Calculated properties

r²SCAN on HSE06 geometries run on wurtzite AlN, complex formed by hafnium replacing aluminum and zinc replacing aluminum (HfAl–ZnAl), spin-1/2 center with charge -1, near-Cs symmetry finished: combined contribution of all aluminum atoms to the net spin magnetisation = 0.35 electrons, combined contribution of all hafnium atoms to the net spin magnetisation = 0.31 electrons, combined contribution of all nitrogen atoms to the net spin magnetisation = 0.33 electrons, combined contribution of all zinc atoms to the net spin magnetisation = 0.00 electrons
DD-PBE0 on HSE06 geometries run on theta-Al₂O₃ (space group C2/m, #12), complex formed by fluorine replacing oxygen and fluorine replacing oxygen (FO–FO), charge state -1, total spin 1/2, O sites with CN = 3 (avg. O–Al 1.83 Å) and CN = 3 (avg. 1.79 Å), point group ≈ C1 finished: combined contribution of all aluminum atoms to the net spin magnetisation = 0.69 electrons, combined contribution of all fluorine atoms to the net spin magnetisation = 0.04 electrons, combined contribution of all oxygen atoms to the net spin magnetisation = 0.27 electrons